## L1₁-ordered PtCu, (11-20) biaxial strain, ε = +4.5%
GGA-PBEsol results
lowest Γ-point phonon frequency excluding acoustic modes (imaginary reported as negative): 87.33 cm-1

## Rb2Na2HfTe4 (space group C222, #21)
r²SCAN results
mean clamped-ion dielectric constant: 3.779
isotropically averaged refractive index n(λ → ∞): 1.944

## InGa2AlSb4 (space group I-42m)
HSE results
theoretical minimum direct energy gap: 0.811 eV

## Hf2VIrO8 (space group Cmm2, #35)
r²SCAN results
ΔEf: -2.78 eV atom⁻¹

## Ga4AlAs3Sb2 (space group R3m, #160)
HSE results
atomic volume: 25.3 Å3/atom

## Cs2TiSe3 (space group Cmcm), on the lattice of Cs2ZrSe3
HSE results
average nearest-neighbour interatomic distance: 2.866 Å
average nearest-neighbor distance at the 5-coordinate Ti site: 2.520 Å

## SrAu2GeS2Se2 (space group C2), on the lattice of SrAg2GeS2Se2
GGA-PBEsol results
remark: without LO-TO splitting
highest-frequency Γ mode without LO–TO splitting: 365 cm-1

## zinc-blende MgSe (space group F-43m), +2.4% biaxial strain in the (111) plane
GGA-PBEsol results
strain energy: 7.436 meV atom⁻¹
mean in-plane stress σ∥ (positive = tensile): 1.891 GPa